crystal	space group	case	theory	remark	result
monoclinic C8H6Te2	P21/c	-	HSE06+D3(BJ)	-	bulk modulus 11 GPa
MnAl2GeO6	R3	-	HISS	-	magnetic moment 0.5 μB per atom
rhombohedral Sn4ZnSeTe4	R3m	-	LDA	doubtful: it includes the strain energy of another functional's geometry	formation energy -0.3 eV per atom
triclinic Ru2PdNiSiGe3	P1	P1-type order, 50% pairs of dissimilar atoms	PET-OMat-S (machine-learned potential)	-	volume 15 Å³ per atom